Calculated properties

reaction Mo(N(CH3)2)4* → Mo(N(CH3)2)3* + N(CH3)2* on Si-terminated tetragonal MoSi2(112) by harmonic transition-state theory on optB88-vdW//rev-vdW-DF2 (remark: the same calculation in rev-vdW-DF2 missed its lab check on barriers; the path may rise further; the barrier may be too low, as DFT didn't follow the whole path; only an estimate, as no saddle converged) → log10 of the forward rate constant in s⁻¹ (200 °C) 7.6, log10 of the forward rate constant in s⁻¹ (300 °C) 8.4, log10 of the forward rate constant in s⁻¹ (400 °C) 9.0, log10 of the backward rate constant in s⁻¹ (300 °C, per site at unit coverages) -21.3, log10 of the reaction probability per collision from the gas (300 °C) 0.0
the reaction ZrCl2* → ZrCl* + Cl* on Si-terminated ZrSi2(021) (axes c < a < b) by harmonic transition-state theory on optB88-vdW//rev-vdW-DF2 (remark: the same calculation in rev-vdW-DF2 missed its lab check on barriers; the barrier may be too low, as DFT didn't follow the whole path) → log10 of the forward rate constant in s⁻¹ (200 °C) 3.8, log10 of the forward rate constant in s⁻¹ (300 °C) 5.4, log10 of the forward rate constant in s⁻¹ (400 °C) 6.5, log10 of the backward rate constant in s⁻¹ (300 °C, per site at unit coverages) 6.2
surface reaction CH₃CH₂C(O)CHCHCHCH_ads → CH₃CH₂C(O)CHCHCCH_ads + H_ads on single-crystal Mo(110) by harmonic transition-state theory on rev-vdW-DF2 (remark: this method missed its lab check on barriers) → log10 of the forward rate constant in s⁻¹ (200 °C) 10.6, log10 of the forward rate constant in s⁻¹ (300 °C) 11.1, log10 of the forward rate constant in s⁻¹ (400 °C) 11.4, log10 of the backward rate constant in s⁻¹ (300 °C, per site at unit coverages) 4.1
reaction N2* → 2 N* on Si/Ti-terminated C54-TiSi2(131) (axes a < b < c) by harmonic transition-state theory on RPBE//rev-vdW-DF2 → log10 of the forward rate constant in s⁻¹ (200 °C) 4.0, log10 of the forward rate constant in s⁻¹ (300 °C) 5.5, log10 of the forward rate constant in s⁻¹ (400 °C) 6.6, log10 of the backward rate constant in s⁻¹ (300 °C, per site at unit coverages) -13.6, log10 of the reaction probability per collision from the gas (300 °C) -9.8
H transfer from N₂H₄* to Me-amd* to form HMe-amd* and NH₂NH* on Ni(111), HMe-amd: N,N'-dimethylacetamidine, Me-amd: N,N'-dimethylacetamidinate by harmonic transition-state theory on r2SCAN+rVV10//rev-vdW-DF2 (remark: the same calculation in rev-vdW-DF2 missed its lab check on barriers) → log10 of the forward rate constant in s⁻¹ (200 °C, per site at unit coverages) 5.6, log10 of the forward rate constant in s⁻¹ (300 °C, per site at unit coverages) 6.5, log10 of the forward rate constant in s⁻¹ (400 °C, per site at unit coverages) 7.2, log10 of the backward rate constant in s⁻¹ (300 °C, per site at unit coverages) 6.7
surface reaction CHCHCHCCHCO_ads → CCHCHCCHCO_ads + H_ads on single-crystal Ir(111) by harmonic transition-state theory on optB88-vdW//rev-vdW-DF2 (remark: the same calculation in rev-vdW-DF2 missed its lab check on barriers) → log10 of the forward rate constant in s⁻¹ (200 °C) 9.0, log10 of the forward rate constant in s⁻¹ (300 °C) 9.9, log10 of the forward rate constant in s⁻¹ (400 °C) 10.5, log10 of the backward rate constant in s⁻¹ (300 °C, per site at unit coverages) 8.5
loss of one H from AlH₂(CH₃CH(CH₃)O)* to form AlH(CH₃CH(CH₃)O)* and H* on Al-terminated Al₃Ti(110) by harmonic transition-state theory on r2SCAN+rVV10//rev-vdW-DF2 (remark: the same calculation in rev-vdW-DF2 missed its lab check on barriers) → log10 of the forward rate constant in s⁻¹ (200 °C) 9.4, log10 of the forward rate constant in s⁻¹ (300 °C) 10.1, log10 of the forward rate constant in s⁻¹ (400 °C) 10.6, log10 of the backward rate constant in s⁻¹ (300 °C, per site at unit coverages) 10.1, log10 of the reaction probability per collision from the gas (300 °C) 0.0
elementary step SiH₃Cl* → SiH₂Cl* + H* on the Si-terminated (011) surface of PtSi (axes b < a < c) by harmonic transition-state theory on rev-vdW-DF2 (remark: this method missed its lab check on barriers) → log10 of the forward rate constant in s⁻¹ (200 °C) 8.6, log10 of the forward rate constant in s⁻¹ (300 °C) 9.1, log10 of the forward rate constant in s⁻¹ (400 °C) 9.5, log10 of the backward rate constant in s⁻¹ (300 °C, per site at unit coverages) -1.3, log10 of the reaction probability per collision from the gas (300 °C) -3.4
Ta(NH₃)F₄* → TaF₄* + NH₃* on TaN(101̄1) (ε phase, N-term.) by harmonic transition-state theory on RPBE//rev-vdW-DF2 (remark: the barrier may be too low, as DFT didn't follow the whole path) → log10 of the forward rate constant in s⁻¹ (200 °C) 5.4, log10 of the forward rate constant in s⁻¹ (300 °C) 6.6, log10 of the forward rate constant in s⁻¹ (400 °C) 7.5, log10 of the backward rate constant in s⁻¹ (300 °C, per site at unit coverages) 2.4
the reaction SiH4* + Cl* → SiH3* + HCl* on Co/Si-terminated CoSi(100) by harmonic transition-state theory on rev-vdW-DF2 (remark: this method missed its lab check on barriers) → log10 of the forward rate constant in s⁻¹ (200 °C, per site at unit coverages) 6.0, log10 of the forward rate constant in s⁻¹ (300 °C, per site at unit coverages) 7.2, log10 of the forward rate constant in s⁻¹ (400 °C, per site at unit coverages) 8.0, log10 of the backward rate constant in s⁻¹ (300 °C, per site at unit coverages) 11.5
CH₂C(C)CCCH* dissociation into CH₂C(C)C* and CHC* on Ru(101̄5) by harmonic transition-state theory on optB88-vdW//rev-vdW-DF2 (remark: the same calculation in rev-vdW-DF2 missed its lab check on barriers) → log10 of the forward rate constant in s⁻¹ (200 °C) 1.7, log10 of the forward rate constant in s⁻¹ (300 °C) 3.7, log10 of the forward rate constant in s⁻¹ (400 °C) 5.0, log10 of the backward rate constant in s⁻¹ (300 °C, per site at unit coverages) -2.1
the reaction TiI4* + AlCl2* → AlCl2I* + TiI3* on Al-terminated γ-TiAl(110) by harmonic transition-state theory on rev-vdW-DF2 (remark: this method missed its lab check on barriers; an adsorbed state has a lower form, perhaps behind a barrier; DFT didn't follow the whole path) → log10 of the forward rate constant in s⁻¹ (200 °C, per site at unit coverages) 11.2, log10 of the forward rate constant in s⁻¹ (300 °C, per site at unit coverages) 11.3, log10 of the forward rate constant in s⁻¹ (400 °C, per site at unit coverages) 11.4
surface reaction CHCHCH₂O(ads) + O(ads) → CCHCH₂O(ads) + OH(ads) on Co(0001) by harmonic transition-state theory on RPBE//rev-vdW-DF2 → log10 of the forward rate constant in s⁻¹ (200 °C, per site at unit coverages) 3.8, log10 of the forward rate constant in s⁻¹ (300 °C, per site at unit coverages) 5.4, log10 of the forward rate constant in s⁻¹ (400 °C, per site at unit coverages) 6.6, log10 of the backward rate constant in s⁻¹ (300 °C, per site at unit coverages) 5.5
CH₃CH* dissociation into CH₃* and CH* on the Al/Ir-terminated IrAl(110) surface by harmonic transition-state theory on RPBE//rev-vdW-DF2 → log10 of the forward rate constant in s⁻¹ (200 °C) -0.5, log10 of the forward rate constant in s⁻¹ (300 °C) 1.9, log10 of the forward rate constant in s⁻¹ (400 °C) 3.6, log10 of the backward rate constant in s⁻¹ (300 °C, per site at unit coverages) 2.8
reaction CCHC* → CHC* + C* on Rh(111) precovered with 4.0 CO per nm², supercell area of 1.01 nm² by harmonic transition-state theory on optB88-vdW//rev-vdW-DF2 (remark: the same calculation in rev-vdW-DF2 missed its lab check on clean surfaces' barriers) → log10 of the forward rate constant in s⁻¹ (200 °C) 0.7, log10 of the forward rate constant in s⁻¹ (300 °C) 3.0, log10 of the forward rate constant in s⁻¹ (400 °C) 4.6, log10 of the backward rate constant in s⁻¹ (300 °C, per site at unit coverages) 4.1
Ru(CH₃CH(CH₂)CH₃)F₄* + H* → RuF₄* + CH₃CH(CH₃)CH₃* on the Al-terminated RuAl(100) surface by harmonic transition-state theory on r2SCAN+rVV10//rev-vdW-DF2 (remark: the same calculation in rev-vdW-DF2 missed its lab check on barriers; the saddle is only one stage's, and another may be higher; a much lower path may exist; DFT didn't follow the whole path) → log10 of the forward rate constant in s⁻¹ (200 °C, per site at unit coverages) 1.1, log10 of the forward rate constant in s⁻¹ (300 °C, per site at unit coverages) 3.2, log10 of the forward rate constant in s⁻¹ (400 °C, per site at unit coverages) 4.6, log10 of the backward rate constant in s⁻¹ (300 °C, per site at unit coverages) -2.2